AgBi2F8 in #12 / r2SCAN / ΔE_hull 80 meV atom⁻¹ / cohesive energy 3.50 eV atom⁻¹ / mass per unit volume 7.35 g/cm^3 / SOC-corrected formation energy -2.075 eV atom⁻¹